Computed values

Formula & Space group & System & Functional & Remark & Result \\
\hline
diamond-cubic Ge & Fd-3m & interstitial Mn, at the measured lattice, charge +1, spin 2, about C3v symmetry & HSE06 & - & integrated spin density summed over all Ge sites 0.04 electrons; integrated spin density summed over all Mn sites 3.96 electrons \\
α-quartz GeO2 & P3121 & P on Ge's site next to Y on Ge's site, charge +1, spin 1/2, about C1 symmetry & r2SCAN on HSE06 geometries & a lower, rearranged state exists & integrated spin density summed over all Ge sites -0.01 electrons; integrated spin density summed over all O sites 1.02 electrons; integrated spin density summed over all P sites 0.00 electrons; integrated spin density summed over all Y sites -0.01 electrons \\